Calculated properties

GeO2N in Pm by r²SCAN+rVV10 → density-of-states mass md* for holes 5.6 m_e, effective DOS Nv (T = 300 K) 3.3e+20 cm^-3, ΔE(VB1–VB2) 0.22 eV
CaMgSnAs2 in Cmc21 by r²SCAN+rVV10 → bandgap pressure coefficient αP 3.1 meV/GPa, calculated volumetric deformation potential of the energy gap -0.14 eV, calculated rate of change of the minimum vertical gap with the natural logarithm of volume 0.79 eV, modulus of hydrostatic compression 43.8 GPa